DFT results

crystal & space group & method & calculated Eg^dir [eV] \\
\hline
cubic TiIrP & F-43m & DSH & 1.662 \\